Relaxed structures from a DFT study of these cases:
- an O vacancy with added 2 H near the interface of SiO2 on the polar faces of 4H-SiC
- an O vacancy near the interface of SiO2 on the polar faces of 4H-SiC

They can include metastable forms and reference structures, such as a clean host or a free molecule. Learned potentials proposed many of the starting structures, and made any amorphous part.

A periodic cell (C91H10O62Si120, charge +2), relaxed in r2SCAN:
283
Lattice="11.0972 0 0 -0.4268 11.089 0 -0.8096 0.6209 25.9901" pbc="T T T"
C 4.055 4.626 0.514
C 3.174 7.616 0.649
C 7.96 1.021 0.738
C 4.916 1.631 0.661
C 0.969 5.285 0.732
C 6.154 6.847 0.715
C 8.284 9.005 0.714
C 10.859 0.099 0.776
C 1.884 2.371 0.766
C 10.012 3.037 0.785
C 7.03 3.875 0.776
C 9.179 6.048 0.82
C 0.184 8.273 0.81
C 5.302 9.803 0.786
C 2.313 10.543 0.76
Si 2.75 5.841 1.182
Si 6.595 2.162 1.347
Si 3.617 2.894 1.252
Si 5.737 5.115 1.304
Si 4.881 8.074 1.349
Si 7.036 10.302 1.272
Si 1.463 0.653 1.391
Si 0.603 3.565 1.39
Si 8.733 4.301 1.395
Si -0.229 6.569 1.438
Si 7.854 7.304 1.362
Si 1.892 8.803 1.356
Si 9.985 9.482 1.39
Si 4.033 11.03 1.368
Si 9.631 1.352 1.502
C 2.749 5.834 3.13
C 6.594 2.14 3.234
C 3.618 2.891 3.17
C 5.728 5.1 3.2
C 7.877 7.307 3.24
C 4.88 8.063 3.226
C 1.905 8.796 3.238
C 7.035 10.3 3.192
C 4.034 11.027 3.243
C 1.471 0.659 3.265
C 9.602 1.377 3.333
C 0.618 3.599 3.265
C 8.735 4.344 3.265
C -0.222 6.561 3.29
C 10.002 9.511 3.265
Si 5.31 3.376 3.843
Si 2.339 4.118 3.825
Si 4.449 6.331 3.825
Si 6.594 8.561 3.839
Si 6.172 0.418 3.858
Si 3.186 1.171 3.859
Si 0.21 1.887 3.922
Si 8.298 2.622 3.89
Si 10.444 4.834 3.893
Si 7.439 5.583 3.857
Si 1.496 7.063 3.853
Si 9.583 7.794 3.89
Si 3.607 9.298 3.868
Si 0.62 10.018 3.884
Si 8.727 10.741 3.899
C 5.315 3.373 5.744
C 2.344 4.12 5.736
C 7.445 5.589 5.748
C 4.456 6.336 5.729
C 1.495 7.068 5.748
C 6.594 8.56 5.738
C 6.172 0.411 5.753
C 3.186 1.168 5.761
C 0.202 1.892 5.797
C 8.299 2.625 5.772
C 10.444 4.844 5.772
C 9.588 7.802 5.772
C 3.609 9.299 5.761
C 0.623 10.025 5.778
C 8.727 10.75 5.78
Si 1.483 0.665 6.401
Si 9.581 1.39 6.385
Si 6.588 2.132 6.373
Si 3.614 2.889 6.382
Si 0.641 3.624 6.379
Si 8.729 4.356 6.372
Si 5.732 5.104 6.356
Si 2.765 5.839 6.377
Si -0.214 6.574 6.369
Si 7.869 7.322 6.36
Si 4.888 8.062 6.365
Si 1.909 8.794 6.386
Si 10.012 9.527 6.397
Si 7.018 10.273 6.39
Si 4.039 11.022 6.385
C 5.731 5.108 8.243
C -0.209 6.583 8.248
C 7.869 7.333 8.238
C 1.481 0.672 8.295
C 9.58 1.392 8.263
C 6.585 2.127 8.261
C 3.616 2.887 8.286
C 0.647 3.628 8.262
C 8.734 4.357 8.254
C 2.763 5.842 8.278
C 4.892 8.063 8.263
C 1.909 8.799 8.28
C 10.014 9.536 8.287
C 7.019 10.281 8.285
C 4.037 11.023 8.286
Si 10.042 3.109 8.848
Si 6.997 3.857 8.836
Si 9.168 6.115 8.825
Si 7.876 0.919 8.909
Si 4.887 1.656 8.929
Si 1.913 2.403 8.919
Si 4.038 4.611 8.909
Si 1.057 5.349 8.902
Si 6.172 6.828 8.875
Si 3.192 7.567 8.903
Si 0.201 8.302 8.897
Si 8.299 9.047 8.899
Si 5.314 9.787 8.907
Si 2.333 10.525 8.907
Si -0.661 11.267 8.905
C 10.056 3.101 10.717
C 6.99 3.85 10.695
C 9.17 6.123 10.679
C 7.878 0.927 10.829
C 1.911 2.415 10.838
C 4.044 4.616 10.825
C 1.057 5.351 10.817
C 6.179 6.826 10.772
C 3.199 7.574 10.813
C 0.198 8.301 10.796
C 8.298 9.051 10.804
C 5.316 9.791 10.815
C 2.329 10.532 10.806
C -0.664 11.279 10.807
C 4.884 1.661 10.867
Si 8.737 4.361 11.103
Si 1.475 0.681 11.404
Si 9.585 1.431 11.438
Si 6.608 2.168 11.45
Si 0.609 3.636 11.445
Si 5.778 5.096 11.383
Si 2.769 5.852 11.439
Si -0.251 6.567 11.395
Si 7.889 7.301 11.381
Si 4.919 8.058 11.421
Si 1.903 8.803 11.405
Si 10.016 9.547 11.393
Si 7.021 10.287 11.435
Si 4.029 11.007 11.449
Si 3.605 2.912 11.488
C 8.742 4.348 12.832
C 1.476 0.688 13.293
C 5.82 5.086 13.278
C 2.79 5.874 13.35
C -0.273 6.543 13.308
C 7.911 7.275 13.285
C 4.949 8.053 13.341
C 1.894 8.807 13.297
C 10.019 9.564 13.275
C 7.019 10.29 13.344
C 9.575 1.459 13.427
C 6.617 2.181 13.413
C 0.572 3.652 13.416
C 4.027 10.991 13.381
C 3.584 2.935 13.475
Si 7.641 5.449 13.803
Si 3.183 1.162 13.929
Si 0.2 1.912 13.939
Si 8.356 2.893 13.885
Si 10.196 4.81 13.859
Si 4.558 6.317 13.886
Si 1.433 7.081 13.896
Si 9.602 7.816 13.85
Si 6.671 8.524 13.947
Si 3.609 9.21 13.942
Si 0.619 10.035 13.869
Si 8.73 10.783 13.934
Si 6.162 0.433 13.958
Si 5.346 3.427 13.971
Si 2.254 4.226 14.047
C 8.723 4.417 15.161
H 1.3 7.172 15.348
O 4.768 6.22 15.536
O 9.546 7.952 15.485
O 5.931 0.431 15.611
O 2.967 1.04 15.608
O 0.368 1.715 15.644
O 5.467 3.645 15.62
O 6.981 8.563 15.591
O 3.56 8.876 15.56
O 0.668 10.218 15.559
O 8.723 10.525 15.579
O 2.02 4.567 15.678
Si 1.477 0.611 16.039
Si 8.48 8.996 16.13
H 8.707 4.467 16.246
Si 5.193 4.98 16.495
H 10.04 1.601 16.94
Si 3.341 8.24 17.014
Si 2.42 5.247 17.101
Si 6.14 0.548 17.165
O 2.449 6.891 17.168
O 3.9 4.692 17.433
O 7.112 1.754 17.537
O 6.314 5.366 17.596
O 8.742 8.939 17.699
O 1.712 0.615 17.798
O 9.779 1.393 17.849
O 2.66 9.557 17.771
O 6.113 10.253 17.838
O 4.701 8.012 17.851
O 4.506 0.94 17.999
O 1.546 4.638 18.329
H 0.967 0.913 18.368
Si 8.449 2.117 18.438
Si 2.727 10.967 18.447
O 8.699 3.721 18.456
O 9.007 6.436 18.659
Si 5.694 8.939 18.717
Si 8.531 7.964 18.968
O 5.582 3.426 19.12
Si 5.938 5.034 19.166
O 6.906 8.024 19.2
Si 4.593 2.229 19.297
O 3.05 2.647 19.363
Si 8.738 5.034 19.43
Si 1.92 3.806 19.674
H 4.848 5.809 19.742
O 8.11 1.501 19.873
O 4.924 9.6 19.975
O 2.742 10.92 20.05
O 7.257 5.16 20.083
O 0.601 3.003 20.163
O 9.298 8.578 20.221
O 5.194 1.264 20.418
O 9.84 4.814 20.576
Si 4.271 10.835 20.764
O 2.467 4.757 20.872
Si -0.462 3.592 21.281
Si 8.649 1.2 21.374
O 9.088 10.938 21.369
Si 8.754 9.301 21.645
O 9.622 2.448 21.734
O 1.031 6.77 21.773
Si 1.667 5.323 22.187
O 7.336 1.109 22.333
O -0.409 9.062 22.331
O 4.625 10.679 22.298
O 0.46 4.244 22.457
Si 0.168 7.595 22.865
H -0.177 9.829 22.896
O 9.956 6.709 23.201
Si 5.678 11.587 23.198
O 2.54 5.579 23.511
O 5.186 1.576 23.907
O 8.824 4.416 24.091
O 1.128 7.894 24.12
O 4.014 3.693 24.201
O 9.794 2.014 24.327
O 5.08 5.966 24.327
O 3.931 8.158 24.28
O 6.659 8.233 24.306
O 2.368 10.087 24.316
O -0.004 11.165 24.306
O 2.589 1.561 24.369
O 8.734 10.361 24.372
O 6.204 10.668 24.38
Si 9.566 5.825 24.497
Si 3.666 5.181 24.627
Si 4.019 2.217 24.79
Si 5.317 7.49 24.846
Si 2.453 8.544 24.808
Si 7.339 9.631 24.855
Si 1.497 11.291 24.92
Si 9.644 11.616 24.921
Si 8.804 3.092 25.057
O 7.459 2.107 25.325
O -0.103 5.643 25.29
O 8.532 6.733 25.355
H 0.994 3.005 25.661
H 6.256 4.489 25.672
H -0.649 8.849 25.706
H 4.456 10.429 25.684

A periodic cell (C91H10O62Si120, charge +2), relaxed in r2SCAN:
283
Lattice="11.0972 0 0 -0.4268 11.089 0 -0.8096 0.6209 25.9901" pbc="T T T"
C 4.1 4.646 0.494
C 4.97 1.643 0.634
C 3.211 7.638 0.611
C 7.997 1.058 0.717
C 1.922 2.394 0.746
C 1.012 5.316 0.712
C 6.2 6.877 0.683
C 8.327 9.046 0.669
C 2.352 10.573 0.74
C 10.885 0.125 0.753
C 10.051 3.068 0.767
C 7.069 3.903 0.763
C 9.223 6.082 0.796
C 0.222 8.3 0.787
C 5.343 9.827 0.765
Si 3.662 2.908 1.226
Si 2.792 5.864 1.162
Si 6.632 2.189 1.338
Si 5.777 5.143 1.287
Si 7.895 7.334 1.337
Si 4.918 8.097 1.324
Si 1.933 8.829 1.332
Si 7.071 10.337 1.254
Si 1.5 0.676 1.373
Si 0.643 3.593 1.373
Si 8.771 4.333 1.378
Si -0.187 6.596 1.425
Si 10.025 9.508 1.371
Si 4.071 11.052 1.352
Si 9.663 1.384 1.484
C 2.782 5.852 3.114
C 1.498 0.677 3.249
C 6.625 2.16 3.223
C 3.651 2.906 3.152
C 0.649 3.619 3.25
C 8.766 4.366 3.25
C 5.759 5.121 3.184
C 7.907 7.331 3.218
C 4.909 8.08 3.205
C 1.936 8.814 3.219
C 10.031 9.53 3.247
C 7.066 10.32 3.174
C 4.064 11.043 3.229
C 9.632 1.398 3.317
C -0.192 6.581 3.277
Si 6.2 0.437 3.85
Si 3.215 1.186 3.849
Si 5.339 3.395 3.834
Si 2.37 4.134 3.813
Si 7.467 5.604 3.844
Si 4.478 6.349 3.816
Si 1.526 7.08 3.843
Si 6.621 8.579 3.826
Si 0.239 1.905 3.911
Si 8.326 2.642 3.881
Si 10.474 4.852 3.883
Si 9.611 7.812 3.88
Si 3.636 9.314 3.857
Si 0.649 10.034 3.872
Si 8.755 10.76 3.888
C 6.192 0.422 5.746
C 5.335 3.386 5.737
C 2.366 4.13 5.728
C 7.464 5.602 5.738
C 4.476 6.348 5.722
C 1.516 7.079 5.742
C 6.613 8.571 5.728
C 3.207 1.178 5.754
C 0.224 1.902 5.788
C 8.319 2.637 5.763
C 10.466 4.854 5.764
C 9.607 7.813 5.764
C 3.63 9.309 5.754
C 0.644 10.035 5.768
C 8.746 10.76 5.771
Si 1.504 0.673 6.398
Si 9.6 1.4 6.38
Si 6.606 2.143 6.371
Si 3.634 2.898 6.381
Si 0.662 3.633 6.376
Si 8.748 4.367 6.367
Si 5.751 5.116 6.356
Si 2.785 5.849 6.377
Si -0.195 6.583 6.366
Si 7.886 7.332 6.357
Si 4.906 8.072 6.365
Si 1.93 8.803 6.385
Si 10.032 9.537 6.393
Si 7.036 10.282 6.388
Si 4.058 11.031 6.385
C 8.745 4.361 8.249
C 5.741 5.114 8.245
C -0.197 6.585 8.247
C 7.876 7.335 8.238
C 1.495 0.673 8.295
C 9.592 1.395 8.258
C 6.595 2.131 8.26
C 3.628 2.888 8.289
C 0.66 3.63 8.261
C 2.775 5.844 8.282
C 4.901 8.068 8.267
C 1.923 8.801 8.282
C 10.026 9.539 8.282
C 7.027 10.283 8.286
C 4.048 11.024 8.29
Si 10.052 3.111 8.846
Si 7.005 3.862 8.838
Si 9.176 6.117 8.826
Si 7.886 0.921 8.909
Si 4.896 1.654 8.939
Si 1.925 2.402 8.925
Si 4.048 4.61 8.919
Si 1.067 5.349 8.908
Si 6.176 6.834 8.888
Si 3.202 7.568 8.916
Si 0.212 8.303 8.9
Si 8.309 9.048 8.899
Si 5.32 9.787 8.921
Si 2.345 10.526 8.919
Si -0.649 11.269 8.905
C 10.057 3.098 10.716
C 6.991 3.85 10.697
C 9.169 6.12 10.681
C 7.882 0.923 10.828
C 1.915 2.405 10.847
C 4.044 4.605 10.839
C 1.06 5.343 10.827
C 6.169 6.83 10.795
C 3.198 7.566 10.831
C 0.202 8.295 10.798
C 8.3 9.045 10.8
C 5.312 9.784 10.838
C 2.333 10.524 10.822
C -0.659 11.274 10.808
C 4.886 1.648 10.882
Si 8.737 4.357 11.109
Si 1.478 0.672 11.42
Si 9.588 1.426 11.435
Si 0.61 3.623 11.448
Si 5.776 5.092 11.399
Si -0.251 6.56 11.399
Si 7.886 7.299 11.388
Si 1.904 8.795 11.427
Si 10.017 9.539 11.393
Si 7.024 10.279 11.437
Si 6.611 2.165 11.454
Si 3.609 2.896 11.512
Si 2.771 5.842 11.461
Si 4.902 8.059 11.47
Si 4.026 10.998 11.494
C 8.739 4.338 12.839
C 1.472 0.667 13.313
C 5.814 5.077 13.292
C -0.282 6.528 13.31
C 7.897 7.269 13.293
C 1.88 8.789 13.315
C 10.011 9.552 13.27
C 7.017 10.277 13.333
C 9.575 1.449 13.437
C 6.62 2.173 13.401
C 0.566 3.623 13.428
C 2.784 5.853 13.377
C 4.91 8.051 13.431
C 4.013 10.979 13.442
C 3.583 2.909 13.507
Si 7.634 5.439 13.81
Si 9.593 7.805 13.848
Si 0.206 1.875 13.923
Si 8.348 2.882 13.89
Si 10.192 4.796 13.864
Si 4.553 6.292 13.944
Si 1.42 7.063 13.912
Si 0.606 10.016 13.889
Si 8.723 10.771 13.921
Si 6.173 0.425 13.975
Si 3.16 1.139 14.01
Si 5.354 3.41 13.988
Si 6.653 8.523 13.961
Si 2.253 4.192 14.053
Si 3.553 9.211 14.064
C 8.723 4.403 15.167
H 1.261 7.136 15.361
O 9.532 7.944 15.484
O 6.082 0.425 15.603
O 5.532 3.62 15.629
O 4.78 6.154 15.586
O 6.97 8.574 15.602
O 0.636 10.146 15.561
O 8.739 10.532 15.567
O 2.903 0.995 15.669
O 0.389 1.598 15.721
O 1.978 4.469 15.677
O 3.302 8.965 15.705
Si 8.472 9.01 16.101
Si 1.531 0.415 16.29
H 8.701 4.452 16.254
H -0.34 1.798 16.417
Si 5.183 4.906 16.548
Si 2.396 5.132 17.098
O 2.44 6.747 17.135
Si 6.231 0.743 17.154
Si 3.081 8.236 17.151
O 7.525 1.719 17.33
O 3.867 4.551 17.432
O 4.927 1.518 17.737
O 6.245 5.268 17.718
O 8.73 8.973 17.672
O 10.117 1.876 17.771
O 4.554 8.172 17.815
O 6.047 10.429 17.933
O 1.037 11.391 17.916
O 2.069 9.074 18.157
O 1.476 4.582 18.319
H -0.288 2.184 18.381
Si 8.62 2.186 18.384
O 8.613 3.764 18.685
Si 5.551 9.083 18.69
O 8.888 6.497 18.775
Si 8.397 8.035 18.927
Si 4.513 2.218 19.14
Si 1.379 10.231 19.062
O 2.927 2.551 19.216
O 6.807 8.177 19.179
Si 5.805 5.049 19.304
O 5.418 3.488 19.498
Si 1.873 3.699 19.627
Si 8.609 5.119 19.592
O 8.434 1.244 19.707
H 4.746 5.953 19.739
O 4.723 9.532 19.988
O 0.452 3.022 20.113
O 9.272 8.709 20.116
O 7.132 5.274 20.218
O 4.875 1.129 20.27
O 2.379 10.642 20.288
Si -0.624 9.648 20.602
O 9.743 4.901 20.72
Si 3.98 10.747 20.714
O 2.458 4.574 20.87
Si 8.691 1.17 21.284
Si -0.528 3.636 21.296
O 9.398 10.924 21.484
O 9.526 2.47 21.705
O 1.103 6.637 21.717
O -0.02 9.002 21.947
O 7.365 0.873 22.131
Si 1.707 5.199 22.177
O 4.516 10.665 22.235
H 9.352 10.597 22.423
O 0.449 4.174 22.472
Si 0.298 7.604 22.735
Si 5.626 11.516 23.066
O 10.025 6.847 23.182
O 2.572 5.478 23.499
O 5.262 1.592 23.801
O 1.232 7.907 24.006
O 8.898 4.484 24.067
O 4.176 3.713 24.216
O 6.725 8.265 24.249
O 8.762 10.412 24.236
O 2.669 1.595 24.341
O 9.795 2.052 24.291
O 5.111 6.015 24.287
O 3.997 8.226 24.251
O 2.403 10.128 24.306
O 6.224 10.672 24.277
O 0.032 11.268 24.302
Si 9.636 5.912 24.458
Si 3.73 5.182 24.613
Si 4.118 2.22 24.747
Si 5.368 7.531 24.81
Si 2.502 8.581 24.762
Si 7.37 9.678 24.816
Si 1.537 11.339 24.894
Si 9.679 11.665 24.902
Si 8.836 3.154 25.036
O 7.487 2.16 25.303
O -0.048 5.701 25.263
O 8.583 6.786 25.331
H 1.032 3.026 25.64
H 6.289 4.511 25.658
H -0.609 8.87 25.681
H 4.492 10.455 25.663

A periodic cell (C91H10O62Si120), relaxed in r2SCAN:
283
Lattice="11.0972 0 0 -0.4268 11.089 0 -0.8096 0.6209 25.9901" pbc="T T T"
C 4.07 4.65 0.508
C 3.183 7.657 0.613
C 7.958 1.082 0.722
C 4.906 1.674 0.717
C 0.984 5.328 0.717
C 6.163 6.888 0.694
C 8.28 9.068 0.668
C 10.856 0.143 0.762
C 1.886 2.413 0.777
C 10.019 3.081 0.774
C 7.036 3.918 0.775
C 9.198 6.099 0.785
C 0.194 8.316 0.792
C 5.314 9.849 0.767
C 2.32 10.586 0.762
Si 2.765 5.882 1.155
Si 3.616 2.933 1.273
Si 5.744 5.156 1.29
Si 7.864 7.352 1.323
Si 4.886 8.115 1.319
Si 1.906 8.842 1.333
Si 7.041 10.356 1.252
Si 1.465 0.689 1.383
Si 6.594 2.207 1.355
Si 0.607 3.61 1.38
Si 8.746 4.348 1.371
Si -0.214 6.611 1.42
Si 9.99 9.526 1.36
Si 4.033 11.064 1.373
Si 9.634 1.397 1.482
C 2.761 5.864 3.12
C 6.603 2.174 3.241
C 3.622 2.924 3.187
C 5.738 5.132 3.193
C 7.889 7.341 3.215
C 4.889 8.094 3.208
C 1.915 8.824 3.227
C 10.009 9.541 3.247
C 7.045 10.334 3.179
C 4.043 11.051 3.25
C 1.477 0.688 3.263
C 9.61 1.41 3.321
C 0.625 3.632 3.262
C 8.746 4.38 3.25
C -0.21 6.591 3.278
Si 5.319 3.408 3.846
Si 2.345 4.15 3.826
Si 7.449 5.616 3.842
Si 4.459 6.361 3.816
Si 1.508 7.091 3.843
Si 6.604 8.591 3.822
Si 6.181 0.447 3.857
Si 3.192 1.196 3.861
Si 0.218 1.916 3.916
Si 8.309 2.655 3.883
Si 10.454 4.865 3.884
Si 9.594 7.823 3.875
Si 3.616 9.322 3.863
Si 0.629 10.043 3.873
Si 8.737 10.771 3.886
C 5.325 3.393 5.747
C 2.353 4.14 5.739
C 7.456 5.609 5.738
C 4.467 6.355 5.725
C 1.507 7.086 5.744
C 6.605 8.577 5.727
C 6.183 0.429 5.752
C 3.196 1.184 5.764
C 0.214 1.91 5.793
C 8.311 2.645 5.767
C 10.456 4.863 5.767
C 9.6 7.82 5.762
C 3.621 9.315 5.76
C 0.635 10.042 5.771
C 8.738 10.768 5.772
Si 1.494 0.68 6.402
Si 9.593 1.407 6.382
Si 6.6 2.149 6.375
Si 3.625 2.905 6.387
Si 0.652 3.641 6.381
Si 8.742 4.374 6.368
Si 5.744 5.123 6.357
Si 2.776 5.857 6.381
Si -0.201 6.59 6.366
Si 7.881 7.339 6.354
Si 4.9 8.078 6.365
Si 1.922 8.809 6.387
Si 10.025 9.543 6.392
Si 7.03 10.288 6.388
Si 4.051 11.036 6.389
C 8.749 4.364 8.249
C 5.744 5.116 8.243
C -0.193 6.587 8.247
C 7.882 7.338 8.232
C 1.496 0.677 8.297
C 9.595 1.398 8.258
C 6.598 2.133 8.26
C 3.629 2.892 8.291
C 0.662 3.634 8.264
C 2.777 5.847 8.282
C 4.906 8.07 8.263
C 1.925 8.805 8.281
C 10.03 9.542 8.281
C 7.032 10.286 8.283
C 4.05 11.028 8.29
Si 7.011 3.863 8.838
Si 9.182 6.119 8.827
Si 7.891 0.923 8.912
Si 4.899 1.658 8.942
Si 1.927 2.405 8.932
Si 10.057 3.112 8.852
Si 4.051 4.612 8.921
Si 1.072 5.351 8.914
Si 6.185 6.835 8.882
Si 3.208 7.57 8.915
Si 0.217 8.305 8.901
Si 8.314 9.05 8.898
Si 5.326 9.79 8.919
Si 2.348 10.529 8.921
Si -0.646 11.271 8.909
C 10.073 3.094 10.718
C 7.008 3.846 10.69
C 9.187 6.117 10.678
C 7.898 0.921 10.824
C 1.927 2.405 10.849
C 4.058 4.604 10.835
C 1.074 5.338 10.831
C 6.191 6.824 10.776
C 3.216 7.563 10.82
C 0.217 8.292 10.793
C 8.316 9.043 10.793
C 5.327 9.785 10.825
C 2.345 10.525 10.818
C -0.647 11.273 10.807
C 4.899 1.651 10.876
Si 8.754 4.354 11.109
Si 1.49 0.672 11.428
Si 9.604 1.424 11.448
Si 5.794 5.089 11.39
Si -0.233 6.558 11.407
Si 7.904 7.295 11.386
Si 1.922 8.792 11.423
Si 10.034 9.536 11.395
Si 7.04 10.276 11.435
Si 6.627 2.162 11.454
Si 3.621 2.895 11.52
Si 0.624 3.618 11.468
Si 2.788 5.841 11.465
Si 4.93 8.052 11.452
Si 4.042 11 11.489
C 8.766 4.332 12.835
C 1.489 0.665 13.31
C 5.84 5.067 13.268
C -0.253 6.525 13.313
C 7.927 7.26 13.28
C 1.915 8.783 13.298
C 10.04 9.545 13.262
C 7.043 10.271 13.319
C 9.596 1.444 13.44
C 6.644 2.166 13.386
C 0.586 3.612 13.449
C 2.811 5.85 13.374
C 4.96 8.035 13.376
C 4.041 10.976 13.417
C 3.6 2.903 13.504
Si 7.657 5.433 13.803
Si 8.368 2.879 13.893
Si 10.213 4.792 13.873
Si 4.589 6.289 13.927
Si 1.454 7.065 13.922
Si 9.619 7.801 13.85
Si 0.642 10.009 13.888
Si 8.747 10.76 13.923
Si 6.199 0.417 13.973
Si 3.177 1.126 14.015
Si 0.225 1.857 13.971
Si 5.377 3.402 13.972
Si 6.69 8.517 13.955
Si 3.615 9.194 14.012
Si 2.275 4.196 14.077
C 8.735 4.406 15.161
H 1.311 7.149 15.373
O 9.558 7.934 15.476
O 0.694 10.115 15.538
O 6.114 0.402 15.587
O 5.573 3.612 15.595
O 4.846 6.144 15.554
O 7.014 8.567 15.583
O 3.499 8.871 15.611
O 8.768 10.517 15.552
O 2.917 0.978 15.653
O 2.001 4.505 15.687
O 0.392 1.549 15.751
Si 8.51 9.002 16.126
H 8.708 4.452 16.246
Si 1.154 11.445 16.343
H -0.338 1.677 16.463
Si 5.231 4.891 16.528
Si 6.277 0.759 17.144
Si 2.454 5.155 17.123
O 2.593 6.767 17.127
Si 3.343 8.223 17.106
O 7.534 1.788 17.25
O 3.915 4.524 17.39
O 4.951 1.536 17.665
O 6.308 5.242 17.671
O 8.798 8.99 17.675
O 4.826 8.11 17.751
O 10.025 1.587 17.866
O 6.131 10.456 17.925
O 1.061 11.313 17.922
O 2.499 9.256 17.971
O 1.538 4.619 18.344
Si 8.592 2.211 18.389
H -0.434 1.272 18.529
O 8.779 3.819 18.479
O 8.973 6.517 18.726
Si 5.708 9.083 18.708
Si 8.572 8.083 19.001
Si 1.447 9.982 19.04
Si 4.533 2.202 19.09
O 2.953 2.551 19.176
O 6.968 8.219 19.237
Si 5.888 5.019 19.267
O 5.426 3.486 19.449
Si 8.723 5.111 19.484
Si 1.875 3.658 19.629
H 4.864 5.961 19.713
O 8.057 1.57 19.767
O 4.843 9.506 19.987
O 0.476 2.979 20.118
O 7.242 5.187 20.135
O 9.488 8.672 20.144
O 4.939 1.099 20.172
O 2.472 10.583 20.233
Si -0.484 9.873 20.568
Si 4.023 10.726 20.646
O 9.796 4.847 20.656
O 2.459 4.51 20.901
Si -0.544 3.551 21.273
Si 8.298 1.364 21.357
O 8.209 10.89 21.592
O 9.476 2.438 21.708
O 1.12 6.587 21.741
O 0.081 9.029 21.946
O 6.939 1.58 22.245
Si 1.664 5.134 22.181
O 4.506 10.746 22.196
H 8.617 10.614 22.422
O 0.406 4.117 22.478
Si 0.313 7.642 22.676
Si 5.956 0.561 23.068
O 10.046 6.855 23.178
O 2.532 5.365 23.528
O 1.24 7.875 24.01
O 5.071 1.351 24.125
O 8.864 4.511 24.089
O 6.339 10.716 24.093
O 9.739 2.051 24.309
O 4.261 3.698 24.28
O 5.058 6.039 24.296
O 3.978 8.278 24.266
O 6.69 8.272 24.288
O 2.379 10.173 24.332
O 8.793 10.357 24.332
O 0.005 11.282 24.327
O 2.532 1.703 24.437
Si 9.639 5.935 24.437
Si 3.709 5.157 24.615
Si 2.465 8.61 24.744
Si 5.324 7.552 24.816
Si 7.347 9.701 24.791
Si 4.008 2.241 24.86
Si 1.493 11.371 24.907
Si 9.65 11.662 24.894
Si 8.795 3.17 25.03
O 7.428 2.204 25.318
O -0.067 5.68 25.279
O 8.598 6.819 25.331
H 1.01 3.05 25.672
H 6.252 4.514 25.671
H -0.63 8.885 25.687
H 4.464 10.497 25.663
